Calculated properties

| compound | case | method | remark | log10 uptake-rate ratio, Ru(0001) over SiO2, at 250 °C (lower bound) | log10 uptake-rate ratio, Ru(0001) over SiO2, at 350 °C (lower bound) | upper bound for the uptake rate on Ru(0001) relative to that on SiO2, as log10, at 250 °C | upper bound for the uptake rate on Ru(0001) relative to that on SiO2, as log10, at 350 °C |
|---|---|---|---|---|---|---|---|
| pristine Ru(0001) compared to a-SiO2 with a surface OH density of 4.1 per nm² | initial uptake of tricarbonyl(trimethylenemethane)ruthenium after the inhibitor 3-hexyne (100 Pa; a layer with a one-molecule gap in each cell wherever it stays), p_precursor = 10 Pa | transition-state theory on optB88-vdW//r2SCAN+rVV10 (no better than guessing on published processes) | r2SCAN+rVV10 missed its lab check on sticking probabilities; first steps on ideal surfaces, not a film's selectivity; one patch of a glass that a learned potential made; the limits are for a further step that takes 1 s or no time; the reference surface relaxed to a lower form; the slab has a lower form; this approach missed its lab check on selectivity; uptake on Ru(0001) is rough | -8.5 | -7.1 | -6.3 | -3.2 |